| crystal | symmetry | case | method | remark | work function φ [eV] |
|---|---|---|---|---|---|
| MnCo3 (100) | I4/mmm, no. 139 | 5.2 Å thin film | HSE | doubtful | 4.00 |
| MgNi5 | - | (010)-oriented film, film thickness ~11 Å | PBEsol+SOC | - | 4.91 |
| NiAgCu5 (11-20) | R3m, no. 160 | 6.5 Å thin film | r2SCAN+rVV10 | - | 4.39 |
| Ca2Pd2Cu (100) | Fdd2, no. 43 | 4.8 Å thin film | GGA-PBEsol | - | 3.34 |